{"formula": "tetragonal Ag2HgO2", "sg": "No. 92", "xc": "HSE06 hybrid DFT", "energy of formation [eV per atom]": -0.14}